{"formula": "MoAlN2", "sg": "P3m1", "case": "(11-20) surface, 9.0 Å film", "xc": "DFT-r2SCAN", "work function [eV]": 3.70}
{"formula": "La3TiSb5", "sg": "P63/mcm", "case": "Ga substituting for Sb (8-fold site), 1 in 20", "xc": "DFT-HSE06", "substitution energy [eV]": 1.36}
{"formula": "Mg3Se2Te (010) surface", "sg": "Cc", "case": "13.0 Å thick", "xc": "HISS", "ionization potential [eV]": 6.94}
{"formula": "Y5RuIr4 (110) surface", "sg": "P4/mmm", "case": "9.6 Å thick", "xc": "r²SCAN+SOC", "remark": "doubtful", "density of states within about 0.2 eV of the Fermi level [states/eV per atom]": 0.582}
{"formula": "HfRuFeGa", "sg": "F-43m", "case": "neutral iron vacancy defect (Vac_Fe), 32-atom host supercell", "xc": "DFT-r2SCAN", "mean outward shift of the defect site's first shell of neighbours [Å]": -0.087, "largest shift of a host atom [Å]": 0.158}
{"formula": "Fe2Al3 (001) surface", "sg": "I4/mmm", "case": "21.4 Å thick", "xc": "DFT (LDA)", "work function [eV]": 3.39}
{"formula": "Na2PtS2", "sg": "Immm", "xc": "DFT-PBEsol", "lowest optical phonon at the zone centre (negative if imaginary) [cm⁻¹]": 87.31}
{"formula": "BaCa2LaAg4", "sg": "R-3m", "xc": "DFT-r2SCAN", "density of states within about 0.4 eV of the Fermi level [states/eV per atom]": 0.683}
{"formula": "ordered Sc2Te0.5Se0.5", "sg": "Cmcm", "xc": "DFT-PBEsol", "density of states within about 0.4 eV of the Fermi level [states/eV per atom]": 0.867, "energy of mixing from Sc2Te and Sc2Se in the I4/mmm structure [meV/atom]": 26.25}
{"formula": "GaAlSe3", "sg": "R3c", "xc": "SevenNet-0 (machine-learned potential)", "formation energy [eV/atom]": -0.55}
{"formula": "Hf15B3C2N10", "sg": "C2/m", "case": "near configuration", "xc": "r²SCAN+SOC", "density of states within about 0.4 eV of the Fermi level [states/eV per atom]": 0.210}
{"formula": "LiLa2FeO6", "sg": "R-3", "case": "rhodium substitutional on iron (Rh_Fe), site fraction 1/4", "xc": "r²SCAN+rVV10", "remark": "not the ground state", "net spin moment of the cell [μB]": 11, "largest spin moment on one atom [μB]": 2.444}